Simulation summary

rhombohedral RbCrF6 (space group R-3, #148); DFT (r2SCAN); volume 14.9 Å³ per atom
triclinic Na2CaFe2O5 (space group P-1, #2); r2SCAN+U; net magnetic moment 0.00 μB per atom
orthorhombic Rb2CuSb (space group Cmcm, #63); HSEsol; net magnetic moment 0.00 μB per atom
Mg2VB6 (space group R-3m); DFT (PBE); density 3.38 g/cm³; energy above competing phases 78 meV/atom; cohesive energy 5.35 eV/atom; states at Fermi level 0.33 per eV per atom
PtTcF6 (space group C2/m); DFT (r2SCAN); largest atomic moment 1.60 μB; magnetisation 0.00 T; lead of parallel spins over the best other order -4 meV per magnetic atom
monoclinic Ba(OH)2·H2O (space group Pm, #6); r2SCAN+rVV10; volume 10.3 Å³ per atom
KNaTe (space group Pnma); DFT (PBE); calculated least direct gap 1.96 eV
tetragonal Ru4Al3B2 (space group P4/mmm, #123); DFT (r2SCAN); formation energy -0.64 eV per atom
rhombohedral FeVO3 (space group R-3, #148); r2SCAN+U+rVV10; largest atomic moment 3.86 μB; magnetisation 0.69 T; lead of parallel spins over the best other order -187 meV per magnetic atom [experiment: FeVO3 (phase not stated): saturation moment per atom 0.03 μB (4.2 K, at 11 kG, weak net moment, vibrating coil magnetometer)]
hexagonal ThIr2B2 (space group P6222, #180); DFT (r2SCAN); net magnetic moment 0.00 μB per atom
MnFeGa (space group P-3m1); DFT (PBE); density 8.11 g/cm³; energy above competing phases 38 meV/atom; cohesive energy 3.90 eV/atom; states at Fermi level 0.61 per eV per atom
Cs5CrP2H2 (space group P42/m); r2SCAN+rVV10; calculated band gap 0.00 eV
rhombohedral CdCO3 (space group R32, #155), gap: HSE06; the Bethe-Salpeter equation (on r2SCAN's bands, from HSE06's gap); photon energy of the first bright exciton (counted from HSE06's gap) 4.83 eV
hexagonal CsNiF4 (space group P-62m, #189); r2SCAN+U; calculated band gap 1.05 eV
orthorhombic CoIBr (space group I212121, #24); r2SCANh; volume 34.8 Å³ per atom
monoclinic FeO (space group C2/c, #15); r2SCAN+U; density 5.67 g/cm³ [experiment: FeO (wüstite, NaCl type, Fm-3m): density 5.7 g/cm³ (iron-deficient Fe1-xO)]
cubic Li2CaPb (space group Fm-3m, #225); DFT (r2SCAN); formation energy -0.52 eV per atom
LaYS3 (space group Cmcm); DFT (r2SCAN); density 4.38 g/cm³; energy above competing phases -1 meV/atom; cohesive energy 5.86 eV/atom
orthorhombic K2V2HCl5 (space group Amm2, #38); r2SCAN+rVV10; net magnetic moment 0.00 μB per atom
orthorhombic Tl2SeO3 (space group Cmc21, #36); hybrid DFT (HSE06); calculated band gap 3.24 eV
TlBF4 (space group I41/amd); hybrid DFT (HSE06); formation energy -2.77 eV per atom
monoclinic Cs3Al2S4Br (space group C2/m, #12); DFT (PBE); net magnetic moment 0.00 μB per atom
trigonal Rb3AuBrF3 (space group P3m1, #156); DFT (r2SCAN); density 4.59 g/cm³; energy above competing phases 85 meV/atom; cohesive energy 3.32 eV/atom
orthorhombic Ca3LuSi6 (space group Amm2, #38); DFT (r2SCAN); volume 20.8 Å³ per atom
monoclinic SrMn2O4 (space group P21/m, #11); DFT (r2SCAN); net magnetic moment 0.00 μB per atom
tetragonal LuMnPO (space group P4/nmm, #129); DFT (r2SCAN); volume 15.5 Å³ per atom
triclinic C3H4OSe (space group P-1, #2); r2SCAN+rVV10; net magnetic moment 0.00 μB per atom
monoclinic Cs2KAs (space group P21/m, #11); r2SCAN+rVV10; volume 37.9 Å³ per atom
orthorhombic VReBr6 (space group Pnnm, #58); r2SCAN+U+rVV10; formation energy -0.73 eV per atom
orthorhombic Cs4PtI2 (space group Imma, #74); DFT (PBE); formation energy -0.88 eV per atom
tetragonal Hg3Cl2 (space group I4/mmm, #139); r2SCAN+rVV10; net magnetic moment 0.00 μB per atom
Sr2HfS4 (space group I4/mmm); r2SCAN+rVV10; formation energy -2.12 eV per atom